{"formula": "monoclinic rhodium indium telluride Rh2InTe", "sg": "P21/c", "case": "neutral V_In center, In-rich", "xc": "r2SCAN meta-GGA", "formation enthalpy [eV]": 3.19}
{"formula": "orthorhombic La3AsS6", "sg": "Cmc21", "case": "neutral V_S center, S-rich", "xc": "r2SCAN meta-GGA", "formation enthalpy [eV]": 2.11}
{"formula": "InNb3O9", "sg": "Cc", "case": "neutral Nb vacancy, Nb-rich", "xc": "r2SCAN meta-GGA", "formation enthalpy [eV]": 13.37}
{"formula": "Li4Cu3Mn3Sb2O16", "sg": "Cm", "case": "neutral O vacancy, O-rich", "xc": "r2SCAN meta-GGA", "formation enthalpy [eV]": 2.19}
{"formula": "orthorhombic zinc vanadium nitride Zn2VN3", "sg": "Cmc21", "case": "neutral v_N center, N-rich", "xc": "r2SCAN meta-GGA", "formation enthalpy [eV]": 2.53}
{"formula": "cubic mercury difluoride", "case": "neutral V_F center, F-rich", "xc": "r2SCAN+rVV10", "formation enthalpy [eV]": 2.03}
{"formula": "tetragonal lithium cadmium titanium oxide Li2CdTiO4", "sg": "I-42m", "case": "neutral V_O center, O-rich", "xc": "r2SCAN meta-GGA", "formation enthalpy [eV]": 4.97}
{"formula": "CaFeO(AsO4)", "sg": "P212121", "case": "neutral Fe vacancy, Fe-rich", "xc": "r2SCAN+U", "formation enthalpy [eV]": 6.15}
{"formula": "orthorhombic cesium hafnium oxide Cs2HfO3", "sg": "Cmcm", "case": "neutral V_O center, O-rich", "xc": "r2SCAN meta-GGA", "formation enthalpy [eV]": 6.04}
{"formula": "α-strontium metagermanate", "case": "neutral V_O center, O-rich", "xc": "HSE06 hybrid DFT", "formation enthalpy [eV]": 3.30}
{"formula": "L12 NiPt3", "sg": "Pm-3m", "case": "neutral Ni vacancy, Ni-rich", "xc": "r2SCAN meta-GGA", "formation enthalpy [eV]": 0.79}
{"formula": "monoclinic lanthanum diselenide", "sg": "P21/c", "case": "neutral V_La center, La-rich", "xc": "r2SCAN+rVV10", "formation enthalpy [eV]": 7.03}